Within hybrid DFT (HSE06), substitutional Bi on the Mg site (BiMg) (site 1 of 3) in monoclinic Mg$_3$CdZn$_2$S$_6$ (#8) (1 out of 9) is found to have a calculated occupied-unoccupied gap of 1.299 eV, a M$_{tot}$ per cell of 1 Bohr magnetons and a largest atomic spin magnetic moment of 0.306 Bohr magnetons.
Substitutional Cr on the Sn site (CrSn) in tetragonal strontium orthostannate (#138) (1 out of 4) was studied in hybrid DFT (HSE06), where its calculated occupied-unoccupied gap equals 2.562 eV, its M$_{tot}$ per cell equals 2 Bohr magnetons and its largest atomic spin magnetic moment equals 1.798 Bohr magnetons.
monoclinic Hg$_4$Zn$_3$Te$_7$ (#8) was studied in vdW-DF3-opt1, where its calculated occupied-unoccupied gap equals 0.000 eV.
Within hybrid DFT (HSE06), a neutral Si interstitial in Sn6Ge7Si3 (Pm) (32-atom cell) is found to have a calculated occupied-unoccupied gap of 0.000 eV.
Within HSE06+D3(BJ), trigonal In$_3$Ga$_5$TeSe$_7$ (#156) is found to have a calculated occupied-unoccupied gap of 0.474 eV.
Within TPSS, a neutral Ge-site vacancy (VGe) in post-perovskite manganese metagermanate (supercell size: 30 atoms) (remark: not the ground state) is found to have a calculated occupied-unoccupied gap of 0.191 eV.
Within optPBE-vdW, substitutional vanadium on the Cu site (site 1 of 2) in kesterite CZTSe (1 out of 8) (remark: doubtful: the moment doesn't fit the electron count, so bands are partly filled on this k-mesh) is found to have a calculated occupied-unoccupied gap of 0.000 eV.
Within optB88-vdW, substitutional Zn on the Cu site (ZnCu) in tetragonal TlCuS (#129) (1 out of 8) is found to have a calculated occupied-unoccupied gap of 0.000 eV.
Within r2SCANh, rhombohedral CoOsF$_6$ (#148) is found to have a calculated occupied-unoccupied gap of 1.005 eV and a largest atomic spin magnetic moment of 2.775 Bohr magnetons.
Within vdW-DF2, Mo substituting for Ti in 1T-TiS2 (P-3m1) (1 in 9) is found to have a calculated occupied-unoccupied gap of 0.000 eV.
Within optB88-vdW, Sn substituting for S (site 2 of 3) in Cu2CdSiS4 (Pmn21) (1 in 16) is found to have a calculated occupied-unoccupied gap of 0.230 eV.
Within DFT (LDA), AgIn2Po3At (P1) is found to have a calculated occupied-unoccupied gap of 0.056 eV.
Within r2SCAN0, monoclinic Be$_6$Cd$_2$Zn$_4$Te$_{11}$Br (#8) (middle pair) is found to have a calculated occupied-unoccupied gap of 2.413 eV.
orthorhombic MgV$_2$O$_5$ (#63) was studied in hybrid DFT (HSE06), where its calculated occupied-unoccupied gap equals 3.495 eV and its largest atomic spin magnetic moment equals 1.025 Bohr magnetons.
Within GAM, Sn substituting for Al (site 2 of 2) in In3AlN4 (P3m1) (12.5% Sn) is found to have a calculated occupied-unoccupied gap of 0.000 eV.
Within N12, C substituting for O in beta-PbO2 (P42/mnm) (6.25% C) is found to have a calculated occupied-unoccupied gap of 0.000 eV.
Er substituting for Al in Al2O3 (Pbcn) (1 in 16) was studied in hybrid DFT (HSE06), where its calculated occupied-unoccupied gap equals 6.872 eV, its M$_{tot}$ per cell equals 3 Bohr magnetons and its largest atomic spin magnetic moment equals 2.949 Bohr magnetons.
A neutral Zn-on-Ir antisite (ZnIr) in cubic YIrZn$_4$ (#216) (supercell size: 24 atoms) was studied in DFT (r2SCAN), where its calculated occupied-unoccupied gap equals 0.000 eV.
Sb substituting for Mg in MgVO3 (Cmcm) (1 in 6) was studied in v2-sregTM, where its calculated occupied-unoccupied gap equals 0.852 eV.
A neutral N-site vacancy (VN) (site 1 of 5) in monoclinic Al$_2$B$_4$N$_5$As (#8) (supercell size: 24 atoms) was studied in hybrid DFT (HSE06), where its calculated occupied-unoccupied gap equals 0.000 eV.
Substitutional Cl on the Se site (ClSe) (site 2 of 4) in hexagonal WMo$_3$Se$_8$ (#187) (Cl doping level: 12.5%) was studied in HSE06+D3(BJ), where its calculated occupied-unoccupied gap equals 0.000 eV, its M$_{tot}$ per cell equals 1 Bohr magnetons and its largest atomic spin magnetic moment equals 0.838 Bohr magnetons.
A neutral Si vacancy (next to 4 Ge) in Si2GeSn (R3m) (32-atom cell) was studied in DFT (r2SCAN), where its calculated occupied-unoccupied gap equals 0.000 eV.
Substitutional Bi on the Pt site (BiPt) (site 4 of 4) in a sheet of Pt$_4$S$_3$Se$_5$ (Bi doping level: 8.33%) was studied in hybrid DFT (HSE06), where its calculated occupied-unoccupied gap equals 0.726 eV, its M$_{tot}$ per cell equals 1 Bohr magnetons and its largest atomic spin magnetic moment equals 0.149 Bohr magnetons.
Within r2SCAN+D3(BJ), a neutral In-on-Sb antisite in In3GaAs3Sb (P1) (32-atom cell) is found to have a calculated occupied-unoccupied gap of 0.000 eV.
Substitutional S on the As site (SAs) (site 2 of 2) in orthorhombic In$_4$As$_3$Sb (#25) (1 out of 12) was studied in hybrid DFT (HSE06), where its calculated occupied-unoccupied gap equals 0.000 eV.
Sb substituting for S (site 1 of 2) in a sheet of ZrS2Br2 (25% Sb) was studied in DFT-PBEsol, where its calculated occupied-unoccupied gap equals 0.147 eV.
Within r2SCAN+D3(BJ), Ge (P-3m1) is found to have a calculated occupied-unoccupied gap of 0.122 eV.
A neutral Zr vacancy in a sheet of ZrTiI4 (36-atom cell) was studied in DFT-PBEsol, where its calculated occupied-unoccupied gap equals 0.219 eV.
Substitutional Cl on the Se site (ClSe) (next to 3 Pt) in trigonal SnPt$_3$S$_4$Se$_4$ (#164) (Cl doping level: 25%) was studied in HSE06+D3(BJ), where its calculated occupied-unoccupied gap equals 0.000 eV.
A neutral O interstitial (O$_{\mathrm{i}}$) in triclinic Y$_6$RuI$_{10}$ (#2) (supercell size: 34 atoms) was studied in GW (G0W0@r2SCAN), where its calculated occupied-unoccupied gap equals 1.001 eV.
Within HLE17, a neutral At-site vacancy (VAt) (site 3 of 4) in monoclinic CdAt$_3$ (#5) (supercell size: 32 atoms) is found to have a calculated occupied-unoccupied gap of 0.847 eV.
A neutral Sb-site vacancy (VSb) (site 7 of 7) in orthorhombic In$_4$Ga$_3$Sb$_7$ (#44) (supercell size: 28 atoms) was studied in optPBE-vdW, where its calculated occupied-unoccupied gap equals 0.000 eV.